DFT results

FeNi3S4, sheet | r2SCAN (remark: doubtful: it includes the strain energy of another functional's geometry) | energy of mixing from FeS and NiS as such sheets: -94.02 meV/atom
iron nickel sulfide Fe3NiS4, freestanding sheet | PET-OMat-S (machine-learned potential) (remark: doubtful: the cell and its end members may not have kept one structure) | energy of mixing from FeS and NiS as such sheets: -33.28 meV/atom